Simulation summary

In3VO6 (Ia-3) by hybrid DFT (HSE06) => calculated bandgap energy 2.18 eV
Mg$_{3}$ZnSe$_{4}$ (Pmn2$_{1}$) by G0W0 with spin-orbit coupling => calculated bandgap energy 4.06 eV
wurtzite-kesterite copper zinc tin sulfide by hybrid DFT (HSE06) => calculated bandgap energy 1.35 eV
γ-Si3N4 (Fd-3m) by GW (G0W0@r²SCAN) => calculated bandgap energy 5.45 eV [measured: band gap = 5.05 eV (γ, spinel)]
LiSr$_{4}$In$_{3}$ (R$\bar{3}$m) by r²SCAN+rVV10 => calculated bandgap energy 0.00 eV
trirutile zinc tantalate by r²SCAN+rVV10 => calculated bandgap energy 3.43 eV [measured: ZnTa2O6 (Pbcn): band gap = 4.36 eV]
CaPbTi$_{2}$O$_{6}$ (Pmc2$_{1}$) by hybrid DFT (HSE06) => calculated bandgap energy 3.45 eV
Sn$_{2}$Te$_{3}$ (Pnma) by HSE06+D3 => calculated bandgap energy 0.00 eV